DFT results

crystal, system, method, remark, ¹⁷O quadrupole coupling constant (C_Q) [MHz], electric-field-gradient (EFG) asymmetry η
"InGaZnO4 (amorphous, low density, 5.53 g/cm³)", "O atom (bonded to 1 In and 2 Ga at 1.85 to 2.18 Å), defect-free, quenched sample 4", r²SCAN, such values missed their lab check; a learned potential made the glass, 5.15, 0.73